First-principles data

PBEsol ΔSCF on r2SCAN+rVV10 geometries predicts that a C atom (bonded to H and 2 N) of intact adsorbed imidazole on Cl-terminated Si(100)-(2×1) (one Cl per dimer atom) (adsorbed at a surface density of 0.85 × 10¹⁴ per cm²) (remark: not checked against measurements; a bond of the surface opens; less sure, as electrons probably drifted into a level that the hole pulls down) has a core-level C 1s binding-energy shift (relative to C bonded to H and 2 N in gaseous imidazole) of 0.65 eV. r2SCAN on HSE06 geometries gives substitutional P on the Si site complexed with a Si vacancy (P(Si)–V(Si)) in 4H-silicon carbide [P63mc] (4H polytype, charge -1, spin 1, on the hexagonal site of Si and the quasi-cubic site of Si, about Cs symmetry, nucleus: Si with 4 C at 1.82 to 1.92 Å, 3.68 Å from the atom with the most spin) a ∫(ρ↑ − ρ↓) dV over the atom's Voronoi cell of 0.000 electrons.